Calculated properties

1. Bi₃TeSe₃ (P2₁/m, monoclinic), Pb incorporated on the Bi sublattice (Pb_Bi) (next to 4 Se and 2 Te), 1 in 12: SCAN+rVV10 N(E) within ~0.4 eV of E_F 0.278 states/eV per atom
2. ordered Cd₀.₆Hg₀.₄Se (Cm, monoclinic), P incorporated on the Se sublattice (P_Se) (site 3 of 5), 1 in 15: PET-OMat-S (machine-learned potential) energy of substitution 1.53 eV
3. Ga5P4Sb (Cm), (010) surface, 7.9 Å film: mBEEF VBM depth below vacuum 5.58 eV
4. NbWTi₂O₈ (Cmm2, orthorhombic), neutral interstitial H atom (Hᵢ), 24-atom cell: DFT (r2SCAN) displacement d_max of the most displaced host atom 0.317 Å